Simulation summary

H2 adsorbed on Si-terminated PtSi(011) (axes b < a < c) carrying 5.1 preadsorbed H per nm², simulation cell of 1.58 nm² in the surface plane / RPBE//rev-vdW-DF2 (remark: the same calculation in rev-vdW-DF2 missed its lab check on clean surfaces; an adsorbed state may be short-lived) / change in adsorption energy from the clean surface (positive if weaker): 0.01 eV
P21/c monoclinic phase of Hf0.5Zr0.5O2 with Al dopants on 6.25% of cation sites and Ta co-dopants on 6.25%, 0% biaxial strain relative to the polar phase's (001) plane, lowest-energy orientation for this phase, one Hf14Zr14Al2Ta2O64 SQS cell / r2SCAN+rVV10 (remark: not checked against measurements) / mean static permittivity (at fixed strain): 19.3 / static permittivity normal to the film (at fixed strain, with its long axis along the film's normal and its twofold axis in the film's plane): 16.1 / mean optical permittivity: 4.75 / lowest principal static permittivity (at fixed strain): 15.9 / middle principal static permittivity (at fixed strain): 20.9 / highest principal static permittivity (at fixed strain): 21.2
N on O's site in amorphous InGaZnO4 (cooled at 270 K/ps), mean over sites / DD-PBE0 (remark: a learned potential made the glass; not checked against measurements, and a related check on crystals missed; a single hole may be bound too weakly) / effective correlation energy U: -0.12 eV
Br* on Si-terminated tetragonal WSi2(112) pre-covered with 6.4 Br nm⁻², simulation cell of 1.24 nm² in the surface plane / rev-vdW-DF2 (remark: the surface itself rearranges; the layer rearranges into a higher form than its reference, and a lower one may exist; the layer has a lower arrangement that the search missed) / net Bader charge on the adsorbate: -0.60 e / work function change on adsorption: -0.12 eV / highest harmonic wavenumber of the adsorbate: 206 cm-1
Re (rhenium) (P63/mmc, No. 194), unsupported (10-10) film with a thickness of 0.48 nm, made, slab of 4 atomic layers cleaved to leave Re 0.80 Å above the underlying plane on each face / r²SCAN / density of states at the Fermi level: 0.775 states/(eV atom)
the gas-phase silylation HfI4 + SiHCl3 → Hf(SiCl3)I3 + HI / CCSD(T)//ωB97X-D3(BJ) (remark: not checked against measurements; an atom bridges the metal and another atom in the product) / reaction enthalpy at 298 K: 181.1 kJ/mol
amorphous In-Zn oxide (In:Zn = 1:2), Zn atom (bonded to 4 O; to 3 O without the defect; 3.70 Å from the defect) at an O vacancy holding two H (charge +2; as one H on metal and a hydroxyl; the missing O was bonded to 2 In and 1 Zn; nearest metals Zn at 1.9 Å, In at 2.0 Å, In at 2.0 Å, In at 3.2 Å and Zn at 3.9 Å) / LAK on r2SCAN geometries (remark: such values missed their lab check; a learned potential made the glass) / quadrupole coupling C_Q of ⁶⁷Zn: 43.8 MHz
WC (tungsten carbide) (P-6m2, No. 187), WC structure, uniaxial tensile stress along [2-1-10] superimposed on a constant 2 GPa hydrostatic tension, stress and strain measured from the hydrostatically prestressed state / r²SCAN / stiffness of the softest long-wavelength acoustic wave (at 20% tensile strain): 49.5 GPa
ScN (scandium mononitride) (Fm-3m, No. 225), decohesion between adjacent (110) planes, stepped cut, 4.50 × 6.36 Å cell / r²SCAN (remark: not checked against measurements) / relaxed work of separation (both faces together, for the lowest structure found in r2SCAN): 4.22 J/m²
hexagonal lanthana (P-3m1, No. 164), vanadium at the lanthanum position, net spin moment: 2 μB for charge 0, 3 μB for charge -1 / HSE06 (remark: the host also self-traps holes; such energies were too low in their lab check) / vertical emission energy if radiative (hole capture at charge -1): 2.12 eV
cubic ZnS (F-43m) with Ga on 6.25% of the Zn sites (1.6×10²¹ cm⁻³), periodic array of neutral dopants, at the undoped r2SCAN lattice, no spin-orbit coupling / LAK on r2SCAN geometries (remark: not checked against measurements) / mean energy of the minority-spin Ga s level in the conduction band (above the valence band edge): 3.52 eV / bottom of the minority-spin Ga s level in the conduction band (above the valence band edge): 3.29 eV / top of the minority-spin Ga s level in the conduction band (above the valence band edge): 3.59 eV / filling of the minority-spin Ga s level in the conduction band: 0.0 % / share on Ga of the minority-spin Ga s level in the conduction band: 41 %
reaction Ni(CH2CHCH2)2* → Ni(CH2CHCH2)* + CH2CHCH2* on Al/Ni-terminated NiAl(110) precovered with 5.3 C2H5 per nm², simulation cell of 0.94 nm² in the surface plane / rev-vdW-DF2 (remark: this method missed its lab check on clean surfaces' barriers; the layer has a lower arrangement that the search missed; the layer rearranges into a higher form than its reference, and a lower one may exist) / activation barrier from the adsorbed reactant: 1.69 eV / energy of the transition state relative to the gas-phase reactant: 1.22 eV
GaAlSb2 (P-4m2, No. 115), tantalum at the aluminum position (TaAl), alloy with an ordered atomic arrangement / r2SCAN+rVV10 / Bader charge of the Ta atom (defect charge +1): 1.11 e / Bader charge of the Ta atom (defect charge 0): 1.00 e
amorphous GaZnO_x (Ga/Zn = 1/2), Ga atom (bonded to 4 O at 1.83 to 1.88 Å) (the higher in coupling of 2 such), quenched, defect-free, sample ID 6 / r²SCAN (remark: such values missed their lab check; a learned potential made the glass; the sign means little, as η is near 1) / quadrupole coupling C_Q of ⁷¹Ga: 12.2 MHz / field-gradient asymmetry η: 0.90
GaN (gallium(III) nitride), iron at the gallium position neighboring boron at the gallium position (FeGa–BGa), charge +1, spin 3, about C1 symmetry, nucleus: Ga with 4 N at 1.95 to 1.96 Å, 3.23 Å from the atom with the most spin / DD-PBE0 on HSE06 geometries (remark: a state with opposed spins is lower; not HSE06's ground state) / quadrupole coupling eQVzz/h of ⁶⁹Ga: -2.73 MHz / net spin on the atom (in its Voronoi cell): 0.011 electrons
amorphous multicomponent oxide with In, Ga and Zn cations in a mole ratio of 1:1:4, O atom (bonded to 4 Zn; 3.43 Å from the defect) at an O vacancy (charge +2; the missing O was bonded to 4 Zn; nearest metals Zn at 1.9 Å, Zn at 2.0 Å, Zn at 2.2 Å, Zn at 2.5 Å and Zn at 3.4 Å) / LAK on r2SCAN geometries (remark: such values missed their lab check; a learned potential made the glass; includes a lasting rearrangement of the glass; the sign means little, as η is near 1) / quadrupole coupling C_Q of ¹⁷O: -2.11 MHz